Computed values

Within DFT-PBEsol, scheelite-type HfGeO4 (+1.2% biaxial strain in the (001) plane) is found to have an E_strained − E_unstrained of 4.379 meV/atom and a mean in-plane stress (negative in compression) of 5.603 GPa.

ordered Rb0.5Cs0.25K0.25AgS [#12] was studied in DFT (r2SCAN), where its E_form equals -0.79 eV/atom.

HfVTi2N4 [I4/mmm] was studied in DFT-PBEsol (remark: not the ground state; doubtful), where its density of states N(E) averaged over approximately E_F ± 0.2 eV equals 0.566 states/eV per atom, its isotropic shear modulus μ (Hill approximation) equals 175.6 GPa, its Young's modulus (Voigt–Reuss–Hill average) equals 440.1 GPa, its elastic constant C11 equals 625.7 GPa, its elastic constant C12 equals 134.3 GPa and its elastic constant C13 equals 128.1 GPa.

Sn2Ca [#63] was studied in HISS (remark: without LO-TO splitting), where its highest optical phonon frequency at Γ equals 209 cm⁻¹.

Within DFT (r2SCAN), ordered Cd0.5Hg0.5Se [#8] is found to have a computed band-gap energy of 0.18 eV.

In experiments on GeO2 (P42/mnm), the band gap is 4.68 eV (rutile). Within GW (G₀W₀@HSE06), argutite (GeO2) is found to have a computed lowest direct bandgap of 4.756 eV.

Within PET-OMat-S+D3(BJ) (machine-learned potential), NaSbTe2 [#99] is found to have an E_form of -0.41 eV/atom.

Within DFT (r2SCAN), ordered Mg0.25Zn0.75O [#115] (on the lattice of CdZn3O4) (remark: without LO-TO splitting) is found to have a highest optical phonon frequency at Γ of 565 cm⁻¹.

Within DFT (r2SCAN), BiCdRbF6 [#149] is found to have a frequency of the lowest Γ-point optical mode (negative values denote imaginary frequencies) of -51.09 cm⁻¹, a mean electronic dielectric constant ε_∞ of 2.205, a n_∞ (orientational average) of 1.485 and a birefringence Δn (n_e − n_o) of -0.107.

Within DFT (r2SCAN), GaNaGeSe2S2 [#5] is found to have a volume of 25.9 A^3/atom.

Within GW (G₀W₀@r2SCAN), HgLi2Br2I2 [#1] is found to have a computed lowest direct bandgap of 4.352 eV.

GaAl2P3 [#146] was studied in PET-OMat-S (machine-learned potential), where its frequency of the lowest Γ-point optical mode (negative values denote imaginary frequencies) equals 90.98 cm⁻¹.

Within hybrid DFT (HSE06), Cu4Au2Pt [#139] is found to have a computed band-gap energy of 0.00 eV.

Sr2Mg2HfScPt4 [C222] was studied in optPBE-vdW, where its density of states N(E) averaged over approximately E_F ± 0.2 eV equals 0.465 states/eV per atom.

Within r2SCAN+D3(BJ), Ga2Se2S [Cm] is found to have a volume of 22.2 A^3/atom.

ordered Ga0.5Al0.5P0.75Sb0.25 [#160] (+4.5% shear strain between [0001] and [1-100]) was studied in MACE-MPA-0 (machine-learned potential), where its E_strained − E_unstrained equals 4.779 meV/atom and its shearing stress equals 1.504 GPa.

Cu2ScGdO2Te2 [#99] was studied in hybrid DFT (HSE06), where its frequency of the lowest Γ-point optical mode (negative values denote imaginary frequencies) equals 42.32 cm⁻¹.

Within vdW-DF, Cd2ZrY [#123] is found to have a volume of 24.6 A^3/atom.

Within optPBE-vdW, Bi6Ga5In [#156] (at 8 GPa) is found to have a volume of 29.7 A^3/atom.

Within r2SCAN+D3(BJ)-ATM, HfTiTe6 [Pm] is found to have a density of states N(E) averaged over approximately E_F ± 0.4 eV of 0.281 states/eV per atom and a ΔE_mix vs. P21/m HfTe3 and P21/m TiTe3 of 3.327 meV/atom.

Within MACE-MPA-0 (machine-learned potential), AlIr2MnY [#119] (remark: not the ground state) is found to have a volume of 18.0 A^3/atom.

Experiment gives CsBr (Pm-3m) a band gap of 7.3 eV. CsBr [#194] (started as P63/mmc) was studied in hybrid DFT (HSE06), where its computed band-gap energy equals 5.03 eV.

In the lab, Mg0.4Zn0.6O (alloy, wurtzite, P63mc) shows an optical gap of 4.35 eV (film, 298 K, approximate, excitonic absorption edge, barrier layers, optical transmittance). ordered Mg0.4Zn0.6O [#119] (at 6 GPa) was studied in DFT (LDA), where its computed lowest direct bandgap equals 1.735 eV.

Within r2SCAN+D4, AuRbH2I4 [#23] (remark: without LO-TO splitting) is found to have a highest optical phonon frequency at Γ of 660 cm⁻¹.